Mn2CoCd (space group F-43m) | SevenNet-0 (machine-learned potential) (remark: not the ground state) | stiffness matrix element C11: 87.90 GPa | stiffness matrix element C12: 98.06 GPa | stiffness matrix element C44: 21.31 GPa
Fe₅Sn (space group P4/mmm) | AM05 (remark: doubtful: it includes the strain energy of another functional's geometry) | E_f: 0.13 eV atom⁻¹
Rb₂ZnF₂I₂ (space group I4/mmm) | SevenNet-0 (machine-learned potential) | volume: 29.2 Å³ per atom
K2Ti4O9 (space group C2/m), -1.2% uniaxial strain along [010] | SevenNet-l3i5 (machine-learned potential) | strain-induced change in total energy: 0.965 meV atom⁻¹ | uniaxial stress (+ tensile, − compressive): -1.860 GPa